Simulation summary

r²SCAN run on near-interface V_C for SiO2 on polar-face 4H-SiC (model 3), 4H-SiC(0001)/SiO2, Si face, interface 1, 1.2 Å inside the SiC, site coordination 4 Si (remark: one site in one model; shallow levels aren't counted; the defect moves or rebonds away from this site) finished: stable charge with the Fermi level at the VBM of 4H-SiC = 2 e, stable charge with the Fermi level at the CBM of 4H-SiC = -2 e